DFT results

| Crystal | Space group | Theory | Result |
|---|---|---|---|
| MnSr2N3 | Cmce, #64 | r²SCAN | average partial charge on strontium by Bader partitioning 1.49 e; average partial charge on manganese by Bader partitioning 1.52 e; average partial charge on nitrogen by Bader partitioning -1.50 e |
| KSb3O5 | P21/c, #14 | r²SCAN | average partial charge on potassium by Bader partitioning 0.87 e; average partial charge on antimony by Bader partitioning 1.89 e; average partial charge on oxygen by Bader partitioning -1.31 e |
| C12H20 | P-1 | r2SCAN+rVV10 | average partial charge on carbon by Bader partitioning 0.01 e; average partial charge on hydrogen by Bader partitioning -0.01 e |
| PaSr2Rb3S6 | C2/m, #12 | r2SCAN+rVV10 | average partial charge on rubidium by Bader partitioning 0.80 e; average partial charge on strontium by Bader partitioning 1.53 e; average partial charge on protactinium by Bader partitioning 2.38 e; average partial charge on sulfur by Bader partitioning -1.31 e |
| Pt4Ni4Mn | I4/mmm, #139 | r²SCAN | average partial charge on manganese by Bader partitioning 0.92 e; average partial charge on nickel by Bader partitioning 0.27 e; average partial charge on platinum by Bader partitioning -0.50 e |
| Rh4HfSc5 | P4/mmm, #123 | r²SCAN | average partial charge on scandium by Bader partitioning 1.50 e; average partial charge on hafnium by Bader partitioning -0.82 e; average partial charge on rhodium by Bader partitioning -1.66 e |
| BaSn2 | Fd-3m | r²SCAN | average partial charge on barium by Bader partitioning 1.16 e; average partial charge on tin by Bader partitioning -0.58 e |
| Nb2AuGa3 | P63/mmc | r²SCAN | average partial charge on niobium by Bader partitioning 0.74 e; average partial charge on gold by Bader partitioning -1.30 e; average partial charge on gallium by Bader partitioning -0.06 e |
| double perovskite MgPb2TeO6 | R-3, #148 | r²SCAN | average partial charge on lead by Bader partitioning 1.44 e; average partial charge on magnesium by Bader partitioning 1.78 e; average partial charge on tellurium by Bader partitioning 3.45 e; average partial charge on oxygen by Bader partitioning -1.35 e |
| Pt8YP2 | C2/m, #12 | r²SCAN | average partial charge on yttrium by Bader partitioning 1.95 e; average partial charge on platinum by Bader partitioning -0.34 e; average partial charge on phosphorus by Bader partitioning 0.40 e |
| IrCo2Ti3 | P4/mmm, #123 | r²SCAN | average partial charge on titanium by Bader partitioning 1.39 e; average partial charge on cobalt by Bader partitioning -1.24 e; average partial charge on iridium by Bader partitioning -1.69 e |
| Y2VRu3 | Cmmm | r²SCAN | average partial charge on yttrium by Bader partitioning 1.50 e; average partial charge on vanadium by Bader partitioning 1.08 e; average partial charge on ruthenium by Bader partitioning -1.36 e |